{"compound": "single Cu adatom on Ru(0001) with Co in a quarter of its top layer", "method": "RPBE", "remark": "not checked against measurements; the added element's arrangement is assumed", "lowest-barrier direction's hop activation energy [eV]": 0.107}